Computed values

Within RPBE//rev-vdW-DF2, the surface reaction SiH(ads) → H(ads) + Si(ads) on Ir(100) (remark: not checked against measurements) is found to have a ΔEr (each adsorbed species calculated separately) of -0.04 eV.